DFT results

bare (101̄0)-oriented AlN surface, ordered monolayer of the phosphonic acid C18H39O3P (R-PO(OH)2 → RPO3H* + H*, R = octadecyl, H* on a surface anion), packing density 4.32 molecules/nm², 2 per supercell | rev-vdW-DF2 (remark: this kind of calculation missed its lab check; such tilts were far too large; protons moved, so the layer isn't quite the equation's product; the molecules pull a cation off the surface, and may etch it) | mean tilt of the tails from the surface normal 42.5 degrees
β-Si3N4(0001) with 6.0 NH2 and 6.0 NH per nm², band of the symmetric N-H stretch of weakly hydrogen-bonded NH2 bonded to Si (2 modes per cell) at the reacting site after the step N-MoF5* + NH3 → N-MoF4(NH2)* + HF (earlier: MoF6 binds at N-H and loses F as HF; one surface proton had also moved), 1.5 nm² cell | PBEsol (remark: not checked against measurements; the product may have lower forms; rough, from few k-points) | infrared intensity (per cell, summed over both in-plane directions) 220 km/mol
Cl-terminated (1̄11) surface of monoclinic HfO₂ with 9.2 Cl atoms per nm², reaction Hf(OH)* + Cl* + H2O(g) → Hf(OH)2* + HCl(g) at a top Hf atom (originally bonded to 4 O and 3 Cl), lateral cell area of 1.31 nm² | ωB97M-V//r²SCAN+rVV10 (remark: not checked against measurements; a state may be metastable; includes the strain of a crowded layer; may include a rearrangement of the surface) | reaction energy of the ligand's uptake -0.17 eV
interstitial O near the interface of ZrO₂/SiO₂ on Si(001), amorphous SiO₂ side, 0.9 Å from Si/SiO₂ interface 1 at the upper Si(001) face, +1 charge state bonded to 2 Si, -2 state to 2 Si | HSE06 (remark: one site in one model; one charge is only metastable; its rebonding leaves an atom further out short of a bond; the defect moves or rebonds away from this site; not converged with the cell's size; its depth differs with its charge; this method missed its lab check; includes rebonding) | mass-weighted displacement ΔQ between the charge states (+1/-2) 23.9 amu^½ Å
GaAs (F-43m), ordered alloy with Te on 1 of 8 As sites, neutral Ga8As7Te cell of symmetry F-43m, in tension along [111], other stresses relaxed | r2SCAN | volume change (at 1% tensile strain) 0.3 % | volume change (at 2.5% tensile strain) 1.1 % | volume change (at 5% tensile strain) 2.5 % | volume change (at 7.5% tensile strain) 4.2 % | volume change (at 10% tensile strain) 6.0 % | volume change (at 12.5% tensile strain) 7.8 %
germanium-I, complex formed by substitutional P and the vacancy, at the measured lattice, charge -2, spin 1/2, about Cs symmetry, nucleus: Ge with 3 Ge at 2.48 to 2.53 Å, with the most spin, mean of 2 alike | PBEsol on HSE06 geometries (remark: probably depends on the cell's size; sensitive to the k-mesh) | net spin on the atom (in its Voronoi cell) 0.113 electrons
a Si dangling bond (backed by two N and one O) near the interface of Si4O5N2 on Si(001), 1.9 Å into the amorphous Si4O5N2 from interface 1, total charge 0, reaction: Si-Cl + H2O → Si-OH + HCl | HISS + transition-state theory with a kT/h prefactor (remark: one path at one site in one model; more than one step, with one saddle converged; not checked against measurements) | log10 of the zero-point-corrected forward rate per second (at 125 °C) -10.6 | log10 of the zero-point-corrected forward rate per second (at 400 °C) -0.7 | log10 of the zero-point-corrected reverse rate per second (at 125 °C) -16.9 | log10 of the zero-point-corrected reverse rate per second (at 400 °C) -4.5
reaction Ni(cyclo[C(CHCH3)CHCHCHCH])(EtCp)* → Ni(EtCp)* + cyclo[C(CHCH3)CHCHCHCH]* on Al-terminated Ni2Al3(10-11) | harmonic transition-state theory on rev-vdW-DF2 (remark: this method missed its lab check on barriers) | log10 of the forward rate constant in s⁻¹ (200 °C) 9.6 | log10 of the forward rate constant in s⁻¹ (300 °C) 10.1 | log10 of the forward rate constant in s⁻¹ (400 °C) 10.5 | log10 of the backward rate constant in s⁻¹ (300 °C, per site at unit coverages) 2.5
decomposition of CCCHCC* to CCCCC* + H* over Al/Co-terminated CoAl(110) in the presence of preadsorbed atomic iodine (3.3 atoms/nm²), simulation cell of 0.91 nm² in the surface plane | harmonic transition-state theory on optB88-vdW//rev-vdW-DF2 (remark: the same calculation in rev-vdW-DF2 missed its lab check on clean surfaces' barriers) | log10 of the forward rate constant in s⁻¹ (200 °C) -8.6 | log10 of the forward rate constant in s⁻¹ (300 °C) -4.7 | log10 of the forward rate constant in s⁻¹ (400 °C) -1.9 | log10 of the backward rate constant in s⁻¹ (300 °C, per site at unit coverages) -0.4
LaCu2Si2 (I4/mmm) | r2SCAN (remark: not checked against measurements) | ballistic conductance per area (across the (001) plane) 0.506 ×10¹⁵ S/m² | ballistic conductance per area (across the (100) plane) 0.481 ×10¹⁵ S/m² | ballistic conductance per area (across the (110) plane) 0.454 ×10¹⁵ S/m² | ballistic conductance per area (across the (101) plane) 0.489 ×10¹⁵ S/m² | ballistic conductance per area (across the (111) plane) 0.465 ×10¹⁵ S/m² | ballistic conductance per area (mean over all planes) 0.492 ×10¹⁵ S/m²
adlayer of Me-amd on Al/Cu-terminated θ-CuAl2(101), 1.88 nm² cell, Me-amd: N,N'-dimethylacetamidinate | rev-vdW-DF2 | work function (2.7 per nm²) 2.24 eV | mean Bader charge per adsorbate (2.7 per nm²) -0.99 e | work function (3.2 per nm²) 2.04 eV | mean Bader charge per adsorbate (3.2 per nm²) -1.00 e
Al8SbAs7 (F-43m), Mn on Al's site, an ordered alloy, on the 16e site with 3 As + 1 Sb neighbours at a mean 2.49 Å | DD-RSH-CAM (remark: this method missed its lab check on levels) | emission width at 300 K (electron capture at charge 0) 0.22 eV
the reaction Ni(tmeda)(CH3)Cl* → Ni(tmeda)Cl* + CH3* on Ni(111), tmeda: tetramethylethylenediamine | harmonic transition-state theory on r²SCAN+rVV10//rev-vdW-DF2 (remark: the same calculation in rev-vdW-DF2 missed its lab check on barriers; the barrier may be far too high, as the path may not begin at the reactant's lowest pose; the saddle is mainly another motion than the bond's breaking; further bonds break past the saddle) | log10 of the forward rate constant in s⁻¹ (200 °C) 3.6 | log10 of the forward rate constant in s⁻¹ (300 °C) 5.1 | log10 of the forward rate constant in s⁻¹ (400 °C) 6.2 | log10 of the backward rate constant in s⁻¹ (300 °C, per site at unit coverages) -3.9
non-crystalline Ga-Zn oxide of metal composition Ga:Zn = 1:5, O atom (bonded to 4 Zn; 3.32 Å from the defect) at an O vacancy (charge 0; the missing O was bonded to 1 Ga and 3 Zn; nearest metals Zn at 1.5 Å, Zn at 1.6 Å, Zn at 1.6 Å, Ga at 2.6 Å and Zn at 3.2 Å) | r2SCAN (remark: not checked against measurements; a learned potential made the glass; with the core hole its sign may differ) | initial-state O 1s binding-energy shift (relative to its element's mean in the defect-free film) 0.06 eV | initial-state O 1s binding-energy shift (relative to the same atom without the defect) -0.13 eV
amorphous In-Ga-Zn oxide (In:Ga:Zn = 1:3:6), Zn atom (neighbours O at 1.92, 1.92 and 2.07 Å; H at 1.68 Å; nearest metal Zn at 2.67 Å; 1.68 Å from the defect) at interstitial H (charge -1; as H on metal; nearest metals Zn at 1.7 Å, Zn at 1.7 Å, Zn at 3.1 Å, Zn at 3.1 Å and Zn at 3.3 Å) | LAK on r²SCAN geometries (remark: such values missed their lab check; a learned potential made the glass; usually not the lowest form at this charge; the sign means little, as η is near 1) | quadrupole coupling C_Q of ⁶⁷Zn -19.3 MHz | field-gradient asymmetry η 0.96
non-crystalline In-Ga oxide of metal composition In:Ga = 1:2, In atom (bonded to 6 O; 2.71 Å from the defect) at interstitial H (charge +1; as a hydroxyl; nearest metals Ga at 2.4 Å, In at 2.6 Å, In at 2.7 Å, In at 2.9 Å and Ga at 3.1 Å) | r2SCAN (remark: not checked against measurements; a learned potential made the glass; without the cell's charged background, about 0.2 eV higher per unit of positive charge; with the core hole its sign may differ) | initial-state In 1s binding-energy shift (relative to its element's mean in the defect-free film) 0.21 eV | initial-state In 1s binding-energy shift (relative to the same atom without the defect) -0.06 eV